Computed values

According to revPBE, SrCoNO₂ (P4/mmm) has a net spin moment of 0.1 μB/atom. According to GGA-PBEsol, ScZnAlC₂ (P4̄m2) (12 GPa) has a calculated VBM–CBM gap of 0.4 eV. At the PET-MAD-S 1.6 (machine-learned potential) level, PbSnSeTe (P4/mmm) (+1% uniaxial strain along [110]) shows a volume per atom of 32 Å3/atom. At the rev-vdW-DF2 level, MoSn2Se6 (R-3) shows a calculated VBM–CBM gap of 0.0 eV. At the GGA-PBEsol level, BaScIr₆Si₄ (P6/mmm) shows a volume per atom of 16 Å3/atom. According to rigid-ion Morse (force field), Mg2SnGeO6 (R3) has an elastic stiffness constant C44 of 57.76 GPa, a VRH Poisson's ratio of 0.294, a speed of sound (longitudinal, polycrystalline) of 7.187 km s⁻¹, a transverse wave speed c_T in a polycrystalline solid of 3.885 km s⁻¹ and an elastic Debye temperature θ_D of 586.5 K. According to GGA-PBE, K2PtC2 (P-3m1) (+3% uniaxial strain along [11-20], other dimensions held) (remark: doubtful) has an electron effective mass of 0.25 m₀. At the GGA-PBE level, MgZn₅O₆ (Cm) (uniaxial [100] strain of -3%) shows a harmonic average of the effective mass of holes over crystal directions of 0.617 m₀. At the PET-OMat-S (machine-learned potential) level, PtPdGeSi (P4mm) shows a volume per atom of 16 Å3/atom. At the DFT-LDA level, Fe₄C (Pm3̄m) (antiferromagnetic order between adjacent (111) planes) (remark: doubtful) shows a net spin moment of 0.0 μB/atom. At the GGA-PBEsol level, TaGe (I4̄m2) shows a calculated VBM–CBM gap of 0.0 eV. According to PET-MAD-S 1.6 (machine-learned potential), Al4PAs3 (Amm2) has a volume per atom of 22 Å3/atom. According to r2SCAN meta-GGA, BaSr₂Hf₃O₉ (P3̄m1) (keeping the BaSr₂Ti₃O₉ lattice) has an electron effective mass of 0.43 m₀. At the rev-vdW-DF2 level, CsRbSbTlCl₆ (F4̄3m) shows an electron effective mass of 0.25 m₀. According to GGA-PBEsol, RbLaAu₄O₈ (I4̄) (-3.6% (001) biaxial strain) (remark: doubtful) has a harmonic average of the effective mass of holes over crystal directions of 2.348 m₀. At the GFN1-xTB (tight binding) level, InAs (+1% (001) biaxial strain) shows a lowest Γ-point phonon frequency excluding acoustic modes (imaginary reported as negative) of 224.8 cm⁻¹. According to GGA-PBEsol, SrPd5 (P6/mmm) has a density of states N(E) averaged over approximately E_F ± 0.2 eV of 0.898 states/eV per atom, a Hill shear modulus of 57.24 GPa, a Young's modulus (Voigt–Reuss–Hill average) of 149.7 GPa, an elastic stiffness constant C11 of 188.3 GPa, an elastic stiffness constant C12 of 86.56 GPa and an elastic stiffness constant C13 of 95.32 GPa. According to GGA-PBE, AgNiPBr (R3m) has a calculated VBM–CBM gap of 0.0 eV. At the DFT-LDA level, GaSb (P6̄m2) shows a density of states N(E) averaged over approximately E_F ± 0.2 eV of 0.465 states/eV per atom and a mean carrier speed at the Fermi energy of 11.88 10⁵ m/s. According to MACE-MPA-0+D3(BJ) (machine-learned potential), a two-dimensional crystal of ZnCl₂ has a lowest Γ-point phonon frequency excluding acoustic modes (imaginary reported as negative) of 104.1 cm⁻¹. At the GGA-PBE level, Ba₃Ti₂SnO₉ (P4/mmm) (4 GPa) shows an electron effective mass of 0.65 m₀. At the rVV10 level, ordered Sn₀.₂₅Si₀.₂₅Ge₀.₅ (P3m1) shows a volume per atom of 27 Å3/atom. According to GFN1-xTB (tight binding), W4Se7S (Cm) (+1.5% shear strain between [001] and [010]) has a calculated direct gap E_g,dir of 1.584 eV. At the optB88-vdW level, low-temperature Li₃AsO₄ (uniaxial [001] strain of +2.4%) shows an electron effective mass of 0.62 m₀.